Computed values

HSE06 + spin-orbit coupling run on junction between Mg0.3125Hg0.6875Te and Hg0.375Cd0.625Se0.625Te0.375, (001) orientation, at the in-plane lattice constant of CdTe finished: electron barrier from Mg0.3125Hg0.6875Te into Hg0.375Cd0.625Se0.625Te0.375 = -0.264 eV, hole barrier from Mg0.3125Hg0.6875Te into Hg0.375Cd0.625Se0.625Te0.375 = 0.132 eV, computed bandgap of Mg0.3125Hg0.6875Te = 0.524 eV, computed bandgap of Hg0.375Cd0.625Se0.625Te0.375 = 0.393 eV
HSE06 + spin-orbit coupling run on MgS0.0625Te0.9375/MgTe on CdTe(001) finished: electron barrier from MgS0.0625Te0.9375 into MgTe = 0.103 eV, hole barrier from MgS0.0625Te0.9375 into MgTe = 0.0178 eV, computed bandgap of MgS0.0625Te0.9375 = 2.81 eV, computed bandgap of MgTe = 2.93 eV